[GGA-PBEsol] B2 AuLu in Pm-3m, under biaxial strain of -1.5% in the (001) plane: density = 14.88 g/cm³, mean distance to the nearest neighbour = 2.999 Å, shortest distance from Au to its first shell of neighbours = 2.999 Å, longest distance from Au to its first shell of neighbours = 2.999 Å, strain normal to the (001) plane = 1.622 %
[GGA-PBE] intermetallic AgCuAl2 in P3m1 (remark: doubtful): density of states within about 0.2 eV of the Fermi level = 0.268 states/eV per atom